Calculated properties

When the (112̄0) facet of In₄P₃As (space group R3m, #160) (t_film = 10.5 Å) is calculated with BEEF-vdW (remark: doubtful: it includes the strain energy of another functional's geometry), the γ_surf is 0.60 J/m².
We ran PBEsol on the (101̄1) facet of Pd₂Te₃ (space group R3̄c, #167) (t_film = 11.5 Å) and found that its density of states within about 0.2 eV of the Fermi energy is 0.527 states/eV per atom.
When Ru4Cu3Al7 (space group P4/mmm) is calculated with PET-OMat-S (machine-learned potential), the formation energy from the elements is -0.54 eV atom⁻¹.
When the (010) facet of CuIn₃ (space group P2₁/m, #11) (t_film = 15.8 Å) is calculated with HSEsol (remark: doubtful: it includes the strain energy of another functional's geometry), the γ_surf is 0.79 J/m².
We ran HSE06 on the (010) facet of YAgSnTe₃ (space group P2₁/m, #11) (t_film = 8.5 Å) and found that its EA is 4.11 eV.
We ran LDA on the (101) facet of Ta₃Mo (space group P4/nmm, #129) (t_film = 9.4 Å) (remark: doubtful: it includes the strain energy of another functional's geometry) and found that its γ_surf is 3.39 J/m².
When Ti5Al2C2N (space group R-3m) is calculated with r²SCAN, the cell parameter a is 3.040 Å and the lattice parameter c is 48.20 Å.
We ran r2SCAN+D3(BJ) on antimony(III) telluride (Sb₂Te₃) (space group P3̄m1, #164) and found that its cell parameter a is 4.262 Å, its lattice parameter c is 10.60 Å, its crystallographic density Dx is 6.238 g/cm3, its avg. NN distance rNN is 3.026 Å and its average interlayer distance d is 10.60 Å. As measured, Sb2Te3 (R-3m) has a density of 6.29 g/cm³ (solid at its melting point).